At the scalar-relativistic r2SCAN level, an isolated neutral V–La atom pair (lowest electronic state found) shows an energy of the highest occupied orbital at an internuclear distance of 1.3 Å of -3.66 eV, an energy of the highest occupied orbital at an internuclear distance of 1.4 Å of -3.35 eV, an energy of the highest occupied orbital at an internuclear distance of 1.5 Å of -3.10 eV, an energy of the highest occupied orbital at an internuclear distance of 1.6 Å of -2.78 eV, an energy of the highest occupied orbital at an internuclear distance of 1.8 Å of -2.51 eV and an energy of the highest occupied orbital at an internuclear distance of 2 Å of -3.24 eV.

According to scalar-relativistic r2SCAN, an isolated neutral Ne–Sb atom pair (lowest electronic state found) has an energy of the highest occupied orbital at an internuclear distance of 1.1 Å of -3.94 eV, an energy of the highest occupied orbital at an internuclear distance of 1.2 Å of -3.85 eV, an energy of the highest occupied orbital at an internuclear distance of 1.3 Å of -3.82 eV, an energy of the highest occupied orbital at an internuclear distance of 1.4 Å of -3.83 eV, an energy of the highest occupied orbital at an internuclear distance of 1.5 Å of -3.87 eV and an energy of the highest occupied orbital at an internuclear distance of 1.6 Å of -3.91 eV.

At the scalar-relativistic r2SCAN level, an isolated neutral K–Ge atom pair (lowest electronic state found) shows an energy of the highest occupied orbital at an internuclear distance of 1.1 Å of -2.94 eV, an energy of the highest occupied orbital at an internuclear distance of 1.2 Å of -2.94 eV, an energy of the highest occupied orbital at an internuclear distance of 1.3 Å of -2.94 eV, an energy of the highest occupied orbital at an internuclear distance of 1.4 Å of -2.93 eV, an energy of the highest occupied orbital at an internuclear distance of 1.5 Å of -2.91 eV and an energy of the highest occupied orbital at an internuclear distance of 1.6 Å of -2.88 eV.

At the scalar-relativistic r2SCAN level, an isolated neutral F–Ti atom pair (lowest electronic state found) shows an energy of the highest occupied orbital at an internuclear distance of 1.5 Å of -2.78 eV.

According to scalar-relativistic r2SCAN, an isolated neutral Zn–Y atom pair (lowest electronic state found) has an energy of the highest occupied orbital at an internuclear distance of 2 Å of -3.60 eV, an energy of the highest occupied orbital at an internuclear distance of 2.2 Å of -3.65 eV, an energy of the highest occupied orbital at an internuclear distance of 2.4 Å of -3.52 eV, an energy of the highest occupied orbital at an internuclear distance of 2.6 Å of -3.34 eV and an energy of the highest occupied orbital at an internuclear distance of 2.8 Å of -3.61 eV.

At the scalar-relativistic r2SCAN level, an isolated pair of neutral Ar and Zn atoms (lowest electronic state found) shows an energy of the highest occupied orbital at an internuclear distance of 1.1 Å of -4.00 eV, an energy of the highest occupied orbital at an internuclear distance of 1.2 Å of -3.97 eV, an energy of the highest occupied orbital at an internuclear distance of 1.3 Å of -3.96 eV, an energy of the highest occupied orbital at an internuclear distance of 1.4 Å of -3.99 eV, an energy of the highest occupied orbital at an internuclear distance of 1.5 Å of -4.05 eV and an energy of the highest occupied orbital at an internuclear distance of 1.6 Å of -4.14 eV.

At the scalar-relativistic r2SCAN level, an isolated neutral Mg–Ge atom pair (lowest electronic state found) shows an energy of the highest occupied orbital at an internuclear distance of 1.8 Å of -4.96 eV, an energy of the highest occupied orbital at an internuclear distance of 2 Å of -5.06 eV, an energy of the highest occupied orbital at an internuclear distance of 2.2 Å of -4.78 eV and an energy of the highest occupied orbital at an internuclear distance of 2.4 Å of -4.57 eV.

At the scalar-relativistic r2SCAN level, an isolated pair of neutral Li and Si atoms (lowest electronic state found) shows an energy of the highest occupied orbital at an internuclear distance of 0.6 Å of -5.30 eV, an energy of the highest occupied orbital at an internuclear distance of 0.7 Å of -5.28 eV, an energy of the highest occupied orbital at an internuclear distance of 0.8 Å of -5.21 eV, an energy of the highest occupied orbital at an internuclear distance of 0.9 Å of -5.07 eV, an energy of the highest occupied orbital at an internuclear distance of 1 Å of -4.90 eV and an energy of the highest occupied orbital at an internuclear distance of 1.1 Å of -4.70 eV.

According to scalar-relativistic r2SCAN, an isolated neutral Cd–Ta atom pair (lowest electronic state found) has an energy of the highest occupied orbital at an internuclear distance of 0.9 Å of -4.61 eV, an energy of the highest occupied orbital at an internuclear distance of 1 Å of -4.75 eV, an energy of the highest occupied orbital at an internuclear distance of 1.1 Å of -4.91 eV, an energy of the highest occupied orbital at an internuclear distance of 1.2 Å of -4.99 eV, an energy of the highest occupied orbital at an internuclear distance of 1.3 Å of -4.96 eV and an energy of the highest occupied orbital at an internuclear distance of 1.4 Å of -4.76 eV.

At the scalar-relativistic r2SCAN level, an isolated pair of neutral Ba atoms (lowest electronic state found) shows an energy of the highest occupied orbital at an internuclear distance of 0.8 Å of -4.13 eV, an energy of the highest occupied orbital at an internuclear distance of 0.9 Å of -3.38 eV, an energy of the highest occupied orbital at an internuclear distance of 1 Å of -2.62 eV, an energy of the highest occupied orbital at an internuclear distance of 1.1 Å of -2.48 eV, an energy of the highest occupied orbital at an internuclear distance of 1.2 Å of -1.84 eV and an energy of the highest occupied orbital at an internuclear distance of 1.3 Å of -3.12 eV.

At the scalar-relativistic r2SCAN level, an isolated neutral Ti–Ir atom pair (lowest electronic state found) shows an energy of the highest occupied orbital at an internuclear distance of 0.7 Å of -3.18 eV, an energy of the highest occupied orbital at an internuclear distance of 0.8 Å of -2.91 eV, an energy of the highest occupied orbital at an internuclear distance of 0.9 Å of -2.97 eV, an energy of the highest occupied orbital at an internuclear distance of 1 Å of -3.06 eV, an energy of the highest occupied orbital at an internuclear distance of 1.1 Å of -3.10 eV and an energy of the highest occupied orbital at an internuclear distance of 1.2 Å of -3.06 eV.

At the scalar-relativistic r2SCAN level, an isolated neutral Li–Y atom pair (lowest electronic state found) shows an energy of the highest occupied orbital at an internuclear distance of 0.1 Å of -4.04 eV, an energy of the highest occupied orbital at an internuclear distance of 0.125 Å of -4.00 eV, an energy of the highest occupied orbital at an internuclear distance of 0.15 Å of -4.00 eV, an energy of the highest occupied orbital at an internuclear distance of 0.2 Å of -4.07 eV, an energy of the highest occupied orbital at an internuclear distance of 0.25 Å of -4.15 eV and an energy of the highest occupied orbital at an internuclear distance of 0.3 Å of -4.00 eV.

At the scalar-relativistic r2SCAN level, an isolated neutral Br–Hg atom pair (lowest electronic state found) shows an energy of the highest occupied orbital at an internuclear distance of 1.4 Å of -3.97 eV, an energy of the highest occupied orbital at an internuclear distance of 1.5 Å of -4.21 eV, an energy of the highest occupied orbital at an internuclear distance of 1.6 Å of -4.46 eV, an energy of the highest occupied orbital at an internuclear distance of 1.8 Å of -4.95 eV, an energy of the highest occupied orbital at an internuclear distance of 2 Å of -5.44 eV and an energy of the highest occupied orbital at an internuclear distance of 2.2 Å of -5.89 eV.

At the scalar-relativistic r2SCAN level, an isolated neutral Cu–Mo atom pair (lowest electronic state found) shows an energy of the highest occupied orbital at an internuclear distance of 1.3 Å of -3.59 eV, an energy of the highest occupied orbital at an internuclear distance of 1.4 Å of -4.12 eV, an energy of the highest occupied orbital at an internuclear distance of 1.5 Å of -4.10 eV, an energy of the highest occupied orbital at an internuclear distance of 1.6 Å of -4.13 eV, an energy of the highest occupied orbital at an internuclear distance of 1.8 Å of -4.23 eV and an energy of the highest occupied orbital at an internuclear distance of 2 Å of -4.34 eV.

At the scalar-relativistic r2SCAN level, an isolated pair of neutral P and Re atoms (lowest electronic state found) shows an energy of the highest occupied orbital at an internuclear distance of 0.25 Å of -4.51 eV, an energy of the highest occupied orbital at an internuclear distance of 0.3 Å of -3.32 eV, an energy of the highest occupied orbital at an internuclear distance of 0.35 Å of -4.04 eV, an energy of the highest occupied orbital at an internuclear distance of 0.4 Å of -3.56 eV, an energy of the highest occupied orbital at an internuclear distance of 0.45 Å of -4.88 eV and an energy of the highest occupied orbital at an internuclear distance of 0.5 Å of -4.70 eV.

At the scalar-relativistic r2SCAN level, an isolated neutral Cs–Pb atom pair (lowest electronic state found) shows an energy of the highest occupied orbital at an internuclear distance of 2.6 Å of -2.71 eV, an energy of the highest occupied orbital at an internuclear distance of 2.8 Å of -2.90 eV and an energy of the highest occupied orbital at an internuclear distance of 3 Å of -3.04 eV.

At the scalar-relativistic r2SCAN level, an isolated neutral Nb–Ag atom pair (lowest electronic state found) shows an energy of the highest occupied orbital at an internuclear distance of 1.3 Å of -3.84 eV, an energy of the highest occupied orbital at an internuclear distance of 1.4 Å of -4.08 eV, an energy of the highest occupied orbital at an internuclear distance of 1.5 Å of -3.99 eV, an energy of the highest occupied orbital at an internuclear distance of 1.6 Å of -3.99 eV, an energy of the highest occupied orbital at an internuclear distance of 1.8 Å of -3.94 eV and an energy of the highest occupied orbital at an internuclear distance of 2 Å of -3.88 eV.

According to scalar-relativistic r2SCAN, an isolated neutral Mg–Hf atom pair (lowest electronic state found) has an energy of the highest occupied orbital at an internuclear distance of 1.2 Å of -3.32 eV, an energy of the highest occupied orbital at an internuclear distance of 1.3 Å of -3.05 eV, an energy of the highest occupied orbital at an internuclear distance of 1.4 Å of -3.61 eV, an energy of the highest occupied orbital at an internuclear distance of 1.5 Å of -3.29 eV, an energy of the highest occupied orbital at an internuclear distance of 1.6 Å of -3.31 eV and an energy of the highest occupied orbital at an internuclear distance of 1.8 Å of -3.76 eV.

At the scalar-relativistic r2SCAN level, an isolated neutral Sr–Ir atom pair (lowest electronic state found) shows an energy of the highest occupied orbital at an internuclear distance of 1.4 Å of -3.07 eV, an energy of the highest occupied orbital at an internuclear distance of 1.5 Å of -3.16 eV, an energy of the highest occupied orbital at an internuclear distance of 1.6 Å of -3.30 eV, an energy of the highest occupied orbital at an internuclear distance of 1.8 Å of -3.67 eV, an energy of the highest occupied orbital at an internuclear distance of 2 Å of -3.48 eV and an energy of the highest occupied orbital at an internuclear distance of 2.2 Å of -3.81 eV.

At the scalar-relativistic r2SCAN level, an isolated neutral F–Cs atom pair (lowest electronic state found) shows an energy of the highest occupied orbital at an internuclear distance of 1.1 Å of -3.45 eV, an energy of the highest occupied orbital at an internuclear distance of 1.2 Å of -3.56 eV, an energy of the highest occupied orbital at an internuclear distance of 1.3 Å of -3.69 eV, an energy of the highest occupied orbital at an internuclear distance of 1.4 Å of -3.90 eV, an energy of the highest occupied orbital at an internuclear distance of 1.5 Å of -4.20 eV and an energy of the highest occupied orbital at an internuclear distance of 1.6 Å of -4.58 eV.

According to scalar-relativistic r2SCAN, an isolated neutral Br–Sb atom pair (lowest electronic state found) has an energy of the highest occupied orbital at an internuclear distance of 0.3 Å of -3.93 eV, an energy of the highest occupied orbital at an internuclear distance of 0.35 Å of -2.47 eV, an energy of the highest occupied orbital at an internuclear distance of 0.4 Å of -2.08 eV, an energy of the highest occupied orbital at an internuclear distance of 0.45 Å of -3.43 eV, an energy of the highest occupied orbital at an internuclear distance of 0.5 Å of -3.92 eV and an energy of the highest occupied orbital at an internuclear distance of 0.6 Å of -3.34 eV.

According to scalar-relativistic r2SCAN, an isolated neutral Fe–Bi atom pair (lowest electronic state found) has an energy of the highest occupied orbital at an internuclear distance of 1.4 Å of -4.65 eV, an energy of the highest occupied orbital at an internuclear distance of 1.5 Å of -4.38 eV, an energy of the highest occupied orbital at an internuclear distance of 1.6 Å of -4.63 eV, an energy of the highest occupied orbital at an internuclear distance of 1.8 Å of -4.39 eV, an energy of the highest occupied orbital at an internuclear distance of 2 Å of -4.88 eV and an energy of the highest occupied orbital at an internuclear distance of 2.2 Å of -4.78 eV.

According to scalar-relativistic r2SCAN, an isolated neutral V–Cd atom pair (lowest electronic state found) has an energy of the highest occupied orbital at an internuclear distance of 1.2 Å of -3.84 eV, an energy of the highest occupied orbital at an internuclear distance of 1.3 Å of -4.15 eV, an energy of the highest occupied orbital at an internuclear distance of 1.4 Å of -4.01 eV, an energy of the highest occupied orbital at an internuclear distance of 1.5 Å of -3.94 eV, an energy of the highest occupied orbital at an internuclear distance of 1.6 Å of -3.90 eV and an energy of the highest occupied orbital at an internuclear distance of 1.8 Å of -3.53 eV.

According to scalar-relativistic r2SCAN, an isolated pair of neutral Pt and Bi atoms (lowest electronic state found) has an energy of the highest occupied orbital at an internuclear distance of 1 Å of -5.50 eV, an energy of the highest occupied orbital at an internuclear distance of 1.1 Å of -5.41 eV, an energy of the highest occupied orbital at an internuclear distance of 1.2 Å of -4.87 eV, an energy of the highest occupied orbital at an internuclear distance of 1.3 Å of -4.85 eV, an energy of the highest occupied orbital at an internuclear distance of 1.4 Å of -5.04 eV and an energy of the highest occupied orbital at an internuclear distance of 1.5 Å of -4.62 eV.